Computed values

- Sn2Ru(100) surface (#140), slab thickness = 6.4 Å: r2SCAN E_vac − EF 4.06 eV
- Zn4AgSr5(101) surface (#123), slab thickness = 7.5 Å: optPBE-vdW E_vac − EF 3.22 eV
- Pt3Zr2Si4(110) surface (#64), slab thickness = 5.1 Å: r²SCAN+SOC E_vac − EF 4.56 eV
- In2Hf6N(0001) surface (#164), slab thickness = 10.2 Å: r2SCAN E_vac − EF 4.32 eV
- In2CuAsS2(100) surface (#119), slab thickness = 6.1 Å: r2SCAN (remark: doubtful) E_vac − EF 4.55 eV
- RhIrBaSi2(100) surface (#119), slab thickness = 8.2 Å: BEEF-vdW E_vac − EF 3.92 eV
- Ca3Pd2Au7 (C2/m), (100) surface, 4.5 Å film: MS0 (remark: doubtful) E_vac − EF 3.89 eV
- Fe2CoNi4 (I4/mmm), (110) surface, 3.5 Å film: PBEsol E_vac − EF 4.94 eV
- Ni5Pt6P(001) surface (#71), slab thickness = 17.2 Å: HSE12s (remark: doubtful: the run may have ended in a false, metastable or unconverged electronic or spin state) E_vac − EF 4.90 eV
- Mn3B4(100) surface (#71), slab thickness = 4.4 Å: HSE06 (remark: doubtful) E_vac − EF 4.25 eV
- nickel monoselenide (#164), 2D sheet, 1-layer: HSE06 (remark: doubtful) E_vac − EF 4.99 eV
- Pd3Pt3Mo(0001) surface (#176), slab thickness = 9.0 Å: r²SCAN+rVV10 E_vac − EF 5.29 eV
- Ni2PdFe2Mn, (110) slab, thickness ≈ 7 Å, Co substituted for the outermost Mn: HSE06 (remark: doubtful) E_vac − EF 4.29 eV
- ZrTe2 (R-3m), sheet, 1 layer: r²SCAN+D3(BJ)-ATM+SOC (remark: doubtful) E_vac − EF 4.89 eV
- ordered In0.25Ga0.75N(100) surface (#121), slab thickness = 6.9 Å: PBEsol (remark: doubtful: the cell isn't fully relaxed) E_vac − EF 4.73 eV
- Sn7Au2Ni4(100) surface (#12), slab thickness = 6.6 Å: r²SCAN+rVV10 E_vac − EF 4.69 eV
- Ti5CuAl4 (P4/mmm), (101) surface, 8.3 Å film: HSE06 E_vac − EF 3.63 eV
- half-Heusler HfRhAs (F-43m), (110) surface, 12.7 Å film: GAM E_vac − EF 3.82 eV
- O3-sodium titanium disulfide(11-20) surface, slab thickness = 3.5 Å: r2SCAN E_vac − EF 3.69 eV
- Ba2Sr2Zn (I4/mmm), (001) surface, 13.4 Å film: HSE06 E_vac − EF 2.72 eV
- Pt3Ag2 (P-3m1), (0001) surface, 11.8 Å film: r2SCAN E_vac − EF 5.90 eV
- AlNiRhY2, (100) slab, ~8 Å thick, indexed on the ordered crystal's axes: BEEF-vdW E_vac − EF 3.69 eV
- Ru2PtCuAl2 (P4/mmm), (110) surface, 6.4 Å film: HSE06 E_vac − EF 4.81 eV
- Ga4In2Te5Se, Sb_Te defect (site 3 of 5) in a sheet, 1-in-15 replacement: r2SCAN (remark: doubtful) E_vac − EF 5.29 eV
- RuAl2 (Fddd), (100) surface, 3.5 Å film: HSE06 (remark: doubtful) E_vac − EF 3.69 eV
- Cu3Ag4(100) surface (#12), slab thickness = 9.4 Å: r²SCAN+SOC E_vac − EF 4.35 eV
- Fe3MnHf4(110) surface (#123), slab thickness = 8.8 Å: r2SCAN (remark: doubtful) E_vac − EF 4.46 eV
- Sn2Ca4N, (001) slab, ~7 Å thick, indexed on the ordered crystal's axes: PBEsol E_vac − EF 3.26 eV
- In2Ni9La(100) surface (#127), slab thickness = 8.2 Å: HSE06 (remark: doubtful) E_vac − EF 4.05 eV
- Al2Pt2Ba(100) surface (#129), slab thickness = 11.1 Å: HSE06 E_vac − EF 3.29 eV
- SnAuBa(11-20) surface (#194), slab thickness = 7.0 Å: HSE06 E_vac − EF 3.31 eV
- GaZn8Ag2(001) surface (#12), slab thickness = 19.0 Å: HSE06 E_vac − EF 4.06 eV